Calculated properties

DFT-r2SCAN gives an In atom (with a share of the trapped electrons; neighbours O at 2.02, 2.08, 2.13 and 2.44 Å; nearest metal Zn at 2.72 Å; 2.02 Å from the defect) at an O vacancy (charge 0; the missing O was bonded to 1 In and 3 Zn; nearest metals Zn at 1.5 Å, Zn at 1.6 Å, In at 2.0 Å, Zn at 3.1 Å and Ga at 3.6 Å) in amorphous In-Ga-Zn oxide (In:Ga:Zn = 2:1:2) (remark: a learned potential made the glass) a ns(defect) − ns(no defect) within the same atom's sphere of 0.05.